Calculated properties

## amorphous phase of Ta₂O₅, reaction Ta-O + HF → Ta-F + H-O of one molecule with one Ta-O bond, scission of a representative 1.9 Å bond, with 6 O around the attacked tantalum and 3 Ta around the leaving oxygen, whose other bonds lie 125° and 140° from it
r2SCAN+rVV10 results
remark: this method missed its lab check on reaction energies; a learned potential made the glass; the search is unsure in glasses with a metal; the molecule splits at another bond first; the attacked bond doesn't fully break
change in Gibbs free energy on reaction at 1 bar per gaseous species and 25 °C: 0.95 eV
change in Gibbs free energy on reaction at 1 bar per gaseous species and 400 °C: 1.55 eV
change in Gibbs free energy on reaction at 1 bar per gaseous species and 900 °C: 2.33 eV

## Cu(111) with adsorbed CF₃C(O)CC(O)CFO
RPBE//rev-vdW-DF2 results
remark: the same calculation in rev-vdW-DF2 missed its lab check
formation energy w.r.t. H₂O(g) + CH₄(g) + HF(g) + H₂(g): 12.71 eV

## gas-phase reaction Ti(nBu)(NMe2)3 → TiH(NMe2)3 + C4H8, C4H8: 1-butene
r2SCAN-D4//ωB97M-V results
remark: not checked against measurements
single-step barrier height in enthalpy at 298 K: 147.1 kJ mol⁻¹

## interstitial H at the coincidence interface of C54 TiSi2(001) with Ti-terminated TiN(111), one solute atom per 1.38 nm², matched at 7:19 surface cells, rotated by 4.2°, TiN strained by -3.1% and -3.6%, with a the shortest axis and c the longest
RPBE results
remark: not checked against measurements; an idealized interface, with no sites tried inside the TiN; the host has moments that may be an artifact; the interface was relaxed in a higher electronic state
most negative segregation energy from an interstitial site in bulk TiSi₂ (negative if segregation is favoured): -0.99 eV

## monoclinic HfO₂, Ag on the Hf site, spin state with total moment 1 μB for defect charge -2 and 0 μB for defect charge -3
DD-r2SCAN results
(2−/3−) thermodynamic transition level above the valence band edge: 3.42 eV
(2−/3−) thermodynamic transition level below the conduction band edge: 3.16 eV

## step in which adsorbed CHC(CF₃)O and adsorbed O react to give adsorbed CC(CF₃)O and adsorbed OH on Ir(111)
optB88-vdW//rev-vdW-DF2 results
remark: the same calculation in rev-vdW-DF2 missed its lab check
E_a relative to separately adsorbed reactants: 1.61 eV

## 2H-AlN, P on the N site, charge +1, spin 1/2, about C3v symmetry, nucleus: P with 4 Al at 2.22 to 2.42 Å, part of the defect and with the most spin
HSE06 hybrid DFT results
remark: the isotropic part lacks core polarization
³¹P A-tensor principal component of least magnitude: -167 MHz
intermediate-magnitude principal value of the ³¹P hyperfine tensor: -167 MHz
largest-magnitude principal value of the ³¹P hyperfine tensor: 458 MHz

## α-PbO2-type TiO2 with 1 Hf for Ti in 8 formula units, stress-free, space group C2
r2SCAN+rVV10 results
remark: not checked against measurements; the α-PbO2-type cell's phonons weren't tested
average Ti bond length: 1.942 Å
effective number of neighbours coordinating titanium: 5.5
average Hf bond length: 2.060 Å
effective number of neighbours coordinating hafnium: 5.8